gas-phase reaction Co(triaz)3 → Co(triaz)2 + triaz, triaz: 1,3-diisopropyltriazenido | a collision-limit estimate on ωB97M(2)//PBE0-D3(BJ) (remark: not checked against measurements; the functionals disagree widely; far from the other functionals; a ground state's spin is unsure) | upper-limit estimate of log10(k$_{∞}$ / s⁻¹) at T = 200 °C: -6.6 | upper-limit estimate of log10(k$_{∞}$ / s⁻¹) at T = 300 °C: -1.0 | upper-limit estimate of log10(k$_{∞}$ / s⁻¹) at T = 400 °C: 3.0
the gas-phase reaction GeH3F → GeH3 + F | a collision-limit estimate on ωB97M(2)//PBE0-D3(BJ) (remark: not checked against measurements) | upper-limit estimate of log10(k$_{∞}$ / s⁻¹) at T = 200 °C: -40.6 | upper-limit estimate of log10(k$_{∞}$ / s⁻¹) at T = 300 °C: -30.5 | upper-limit estimate of log10(k$_{∞}$ / s⁻¹) at T = 400 °C: -23.4
gas-phase reaction GaMe2(SiH3) → GaMe(SiH3) + Me | a collision-limit estimate on r2SCAN-D4//PBE0-D3(BJ) (remark: not checked against measurements) | upper-limit estimate of log10(k$_{∞}$ / s⁻¹) at T = 200 °C: -13.5 | upper-limit estimate of log10(k$_{∞}$ / s⁻¹) at T = 300 °C: -8.0 | upper-limit estimate of log10(k$_{∞}$ / s⁻¹) at T = 400 °C: -4.2
the gas-phase reaction IrCp(CO)2 → Ir(CO)2 + Cp | a collision-limit estimate on ωB97M(2)//PBE0-D3(BJ) (remark: not checked against measurements; far from the other functionals; spin-orbit coupling is treated only roughly) | upper-limit estimate of log10(k$_{∞}$ / s⁻¹) at T = 200 °C: -28.2 | upper-limit estimate of log10(k$_{∞}$ / s⁻¹) at T = 300 °C: -19.9 | upper-limit estimate of log10(k$_{∞}$ / s⁻¹) at T = 400 °C: -14.1
gas-phase reaction Pt(CO)3(SMe2) → Pt(CO)2(SMe2) + CO | a collision-limit estimate on r2SCAN-D4//PBE0-D3(BJ) (remark: not checked against measurements) | upper-limit estimate of log10(k$_{∞}$ / s⁻¹) at T = 200 °C: 8.6 | upper-limit estimate of log10(k$_{∞}$ / s⁻¹) at T = 300 °C: 10.1 | upper-limit estimate of log10(k$_{∞}$ / s⁻¹) at T = 400 °C: 11.2
the gas-phase reaction [AlMe2(NH2)]2 → 2 AlMe2(NH2) | a collision-limit estimate on r2SCAN-D4//PBE0-D3(BJ) (remark: not checked against measurements) | upper-limit estimate of log10(k$_{∞}$ / s⁻¹) at T = 200 °C: -6.1 | upper-limit estimate of log10(k$_{∞}$ / s⁻¹) at T = 300 °C: -1.6 | upper-limit estimate of log10(k$_{∞}$ / s⁻¹) at T = 400 °C: 1.6
gas-phase reaction Si(NMe2)3(SH) → Si(NMe2)3 + SH | a collision-limit estimate on CCSD(T)//PBE0-D3(BJ) (remark: not checked against measurements) | upper-limit estimate of log10(k$_{∞}$ / s⁻¹) at T = 200 °C: -25.1 | upper-limit estimate of log10(k$_{∞}$ / s⁻¹) at T = 300 °C: -17.5 | upper-limit estimate of log10(k$_{∞}$ / s⁻¹) at T = 400 °C: -12.2
gas-phase reaction SnCl2(NMe2)2 → SnCl(NMe2)2 + Cl | a collision-limit estimate on ωB97M-V//PBE0-D3(BJ) (remark: not checked against measurements) | upper-limit estimate of log10(k$_{∞}$ / s⁻¹) at T = 200 °C: -22.5 | upper-limit estimate of log10(k$_{∞}$ / s⁻¹) at T = 300 °C: -15.4 | upper-limit estimate of log10(k$_{∞}$ / s⁻¹) at T = 400 °C: -10.5
gas-phase reaction WOF4(NCMe) → WOF4 + MeCN, NCMe: acetonitrile | a collision-limit estimate on ωB97M-V//PBE0-D3(BJ) (remark: not checked against measurements) | upper-limit estimate of log10(k$_{∞}$ / s⁻¹) at T = 200 °C: 8.2 | upper-limit estimate of log10(k$_{∞}$ / s⁻¹) at T = 300 °C: 9.6 | upper-limit estimate of log10(k$_{∞}$ / s⁻¹) at T = 400 °C: 10.6
gas-phase reaction GaCl(OH)2 → Ga(OH)2 + Cl | a collision-limit estimate on r2SCAN-D4//PBE0-D3(BJ) (remark: not checked against measurements) | upper-limit estimate of log10(k$_{∞}$ / s⁻¹) at T = 200 °C: -28.4 | upper-limit estimate of log10(k$_{∞}$ / s⁻¹) at T = 300 °C: -20.5 | upper-limit estimate of log10(k$_{∞}$ / s⁻¹) at T = 400 °C: -15.0
gas-phase reaction HfCl3(OMe) → HfCl3 + OMe | a collision-limit estimate on CCSD(T)//PBE0-D3(BJ) (remark: not checked against measurements) | upper-limit estimate of log10(k$_{∞}$ / s⁻¹) at T = 200 °C: -39.4 | upper-limit estimate of log10(k$_{∞}$ / s⁻¹) at T = 300 °C: -29.3 | upper-limit estimate of log10(k$_{∞}$ / s⁻¹) at T = 400 °C: -22.2
gas-phase reaction Y(iBu)Cl2 → YCl2 + iBu | a collision-limit estimate on r2SCAN-D4//PBE0-D3(BJ) (remark: not checked against measurements) | upper-limit estimate of log10(k$_{∞}$ / s⁻¹) at T = 200 °C: -9.8 | upper-limit estimate of log10(k$_{∞}$ / s⁻¹) at T = 300 °C: -4.7 | upper-limit estimate of log10(k$_{∞}$ / s⁻¹) at T = 400 °C: -1.0
gas-phase reaction FeCp(SiH3)(CO)2 → FeCp(CO)2 + SiH3 | a collision-limit estimate on CCSD(T)//PBE0-D3(BJ) (remark: not checked against measurements; a large T1 diagnostic) | upper-limit estimate of log10(k$_{∞}$ / s⁻¹) at T = 200 °C: -10.7 | upper-limit estimate of log10(k$_{∞}$ / s⁻¹) at T = 300 °C: -5.5 | upper-limit estimate of log10(k$_{∞}$ / s⁻¹) at T = 400 °C: -1.8
gas-phase reaction GeH2 → GeH + H | a collision-limit estimate on PBE0-D3(BJ) (remark: not checked against measurements) | upper-limit estimate of log10(k$_{∞}$ / s⁻¹) at T = 200 °C: -14.8 | upper-limit estimate of log10(k$_{∞}$ / s⁻¹) at T = 300 °C: -9.4 | upper-limit estimate of log10(k$_{∞}$ / s⁻¹) at T = 400 °C: -5.6
gas-phase reaction Fe(C2H4)(CO)4 → Fe(CO)4 + C2H4 | a collision-limit estimate on ωB97M-V//PBE0-D3(BJ) (remark: not checked against measurements; unsure, as CCSD(T) disagrees; a ground state's spin is unsure) | upper-limit estimate of log10(k$_{∞}$ / s⁻¹) at T = 200 °C: 7.5 | upper-limit estimate of log10(k$_{∞}$ / s⁻¹) at T = 300 °C: 9.6 | upper-limit estimate of log10(k$_{∞}$ / s⁻¹) at T = 400 °C: 11.1
gas-phase reaction Si(tBu)Cl3 → SiCl3 + tBu | a collision-limit estimate on PBE0-D3(BJ) (remark: not checked against measurements) | upper-limit estimate of log10(k$_{∞}$ / s⁻¹) at T = 200 °C: -16.2 | upper-limit estimate of log10(k$_{∞}$ / s⁻¹) at T = 300 °C: -9.8 | upper-limit estimate of log10(k$_{∞}$ / s⁻¹) at T = 400 °C: -5.3